Computed values

formula; theory; interface energy [J/m²]
Ti on an InAs(001) substrate; r²SCAN; -0.983
Re on an InP(001) substrate; r²SCAN; 0.857
Mo on a Cd2SeTe(110) substrate; r²SCAN; 1.27
Sr on a ZnS(110) substrate; r²SCAN; -3.95
In on a BP(110) substrate; r²SCAN; 1.37
Ti5Si3 on a CdSe(10-10) substrate; r²SCAN; 0.450
Ru2Si on BAs(110); r²SCAN; 1.25
Al on InGaAs2(001); r²SCAN; 0.596